Simulation summary

A neutral missing O atom (v_O) in CsAsTeO₆ (space group P312) was studied in HSE06 hybrid DFT, where its change in total cell magnetization due to one vacancy equals 0.00 Bohr magnetons.